When a (110)-oriented Sc4Te4Se surface (space group C2/m) (d_slab = 11.3 Å) is calculated with HISS, the vacuum work function is 3.7 eV.
When a (0001) thin film of Sn4Cu2Au (with a thickness of about 9 Å, orientation given in the ordered crystal's own axes) is calculated with WC, the vacuum work function is 4.3 eV.
We ran DFT-r2SCAN on a two-dimensional crystal of NiTeS (remark: doubtful) and found that its vacuum work function is 4.5 eV.
We ran DFT-r2SCAN on a (010)-oriented Au3Ge2 surface (space group P-1) (d_slab = 10.5 Å) and found that its vacuum work function is 4.7 eV.
When the (001) surface of IrGe4 (space group Ccce) (11.4 Å film) is calculated with DFT-PBEsol, the vacuum work function is 4.5 eV.
When a (100)-oriented Ag8Ge surface (space group I4/mmm) (d_slab = 17.2 Å) is calculated with DFT-PBEsol, the vacuum work function is 4.2 eV.
When a (110) thin film of Pt5Ta (~14 Å thick ({311} of the parent cubic lattice), outermost Pt replaced by Rh) is calculated with DFT-HSE06, the vacuum work function is 4.9 eV.
When a (101)-oriented ZnRh4Hf5 surface (space group P4/mmm) (d_slab = 12.9 Å) is calculated with HISS, the vacuum work function is 4.1 eV.
When the (10-10) surface of BaMgAu2Zn2 (space group P-3m1) (11.7 Å film) is calculated with DFT-PBEsol, the vacuum work function is 4.1 eV.
We ran EV93 on a (001)-oriented HgS surface (space group Pmmn) (d_slab = 12.4 Å) and found that its vacuum work function is 4.9 eV.
We ran DFT-r2SCAN on a (100)-oriented Sn4CoMn surface (space group I422) (d_slab = 9.6 Å) (remark: doubtful) and found that its vacuum work function is 4.3 eV.
We ran DFT (LDA) on a (001)-oriented Y3Ge2Si2 surface (space group C2/m) (d_slab = 13.4 Å) and found that its vacuum work function is 3.2 eV.